Simulation summary

Crystal & Space group & Case & Method & Contrast of the reflectance between polarisations at 633 nm [points] & Mean absorption of a small sphere in water from 400 to 700 nm [μm² per μm³] & Mean absorption of a small sphere in water from 700 to 1350 nm [μm² per μm³] & Mean ε2 of the transitions between bands from 800 to 2500 nm \\
\hline
HfTa15O35 & Amm2, No. 38 & wavelength: 633, thickness: 10 & r2SCAN & 32 & 9.1 & 30.2 & 1.2 \\